DFT results

β-boric oxide (space group Cmc21, orthorhombic) | a fit to the RPA's screening (on r2SCAN's bands) | inverse screening length μ 1.57 Å⁻¹
Ag2CdSiTe4 (space group I-42m, tetragonal) | a fit to the RPA's screening (on r2SCAN's bands) | inverse screening length μ 1.16 Å⁻¹
titanium(IV) sulfide (space group Pnma, orthorhombic) | a fit to the RPA's screening (on r2SCAN's bands) | inverse screening length μ 1.40 Å⁻¹
Lu2Zr2O7 (space group C2/m, monoclinic) | a fit to the RPA's screening (on r2SCAN's bands) | inverse screening length μ 1.35 Å⁻¹
Sn3WO6 (space group C2/c, monoclinic) | a fit to the RPA's screening (on r2SCAN's bands) | inverse screening length μ 1.25 Å⁻¹
Y6WO12 (space group R-3) | a fit to the RPA's screening (on r2SCAN's bands) | inverse screening length μ 1.41 Å⁻¹
Pb3MoO6 (space group C2/c, monoclinic) | a fit to the RPA's screening (on r2SCAN's bands) | inverse screening length μ 1.26 Å⁻¹
Zn3BeTe4 (space group I-42m, tetragonal) | a fit to the RPA's screening (on r2SCAN's bands) | inverse screening length μ 1.18 Å⁻¹
Y4O4S3 (space group Amm2, orthorhombic) | a fit to the RPA's screening (on r2SCAN's bands) | inverse screening length μ 1.35 Å⁻¹
ZrOSe (space group P213, cubic) | a fit to the RPA's screening (on r2SCAN's bands) | inverse screening length μ 1.36 Å⁻¹
Sr6YGa(BO3)6 (space group R-3, rhombohedral) | a fit to the RPA's screening (on r2SCAN's bands) | inverse screening length μ 1.44 Å⁻¹
KCu2VSe4 (space group Ama2, orthorhombic) | a fit to the RPA's screening (on r2SCAN's bands) | inverse screening length μ 1.21 Å⁻¹